Calculated properties

A surface Cu atom (bonded to H and 9 Cu, and to Si of the adsorbate; 0.2 Å above the adsorbate-free surface's top heavy atom) beside the adsorbed product of the step SiH2* → SiH* + H* (earlier: SiH4 dissociates at its bond to H, then the fragment gives H to the face) on bare Cu(111) (coverage 1.14 per nm²) was studied in PBEsol ΔSCF on r2SCAN+rVV10 geometries (remark: its lab check passed, but had no case like this; the product may have lower forms), where its core-level Cu 2p3/2 binding energy (from the Fermi level, calibrated to one measured line) equals 932.74 eV and its core-level Cu 2p3/2 binding-energy shift (relative to the substrate's own line) equals -0.07 eV.